Calculated properties

Compound  Space group  Case  Functional  Lattice thermal conductivity along the a axis within a single 100 nm grain [W/m-K]  Phonon thermal conductivity in the b direction inside one 100 nm grain [W/m-K]  κ$_{L}$ along c in a single 100 nm grain [W/m-K]
rhombohedral Mn$_{3}$TeO$_{6}$  R$\bar{3}$  at T = 300 K  r2SCAN+U  2.9  2.9  2.7
monoclinic copper zinc fluoride CuZn$_{2}$F$_{6}$  P2$_{1}$/c  at T = 300 K  r2SCAN  3.2  1.6  2.8
tetragonal AgInSiSe$_{4}$  I$\bar{4}$  at T = 600 K  r2SCAN+rVV10  0.53  0.53  0.60
Ba3Fe2TiO9  P63mc  at 600 K  r2SCAN+U  1.7  1.7  2.0